Calculations on interstitial phosphorus (P_{i}) in 4H-silicon carbide (#186) (polytype 4H, defect charge +1, defect conc. 1E20/cm3, temp. 300 K, RTA, excl. free-carrier scattering) with r2SCAN + T-matrix and Boltzmann transport (remark: this method missed its lab check on dopants that give free carriers; the defect's scattering is probably a little low) yield a phonon frequency (below which 50% of the heat is carried) of 2.4 THz and a phonon mean free path (below which 50% of the heat is carried) of 2100 nm.

With PBEsol (partly with r2SCAN force constants) + T-matrix and Boltzmann transport, we obtain for a rhodium dopant on an indium site (Rh_{In}) in bixbyite indium oxide (#206) (indium site of point symmetry S6, charge-neutral, defect density 1e20 cm⁻³, 300 K, single-mode relaxation-time approximation) (remark: the same calculation in r2SCAN missed its lab check) a phonon frequency (below which 50% of the heat is carried) of 1.5 THz and a phonon mean free path (below which 50% of the heat is carried) of 120 nm.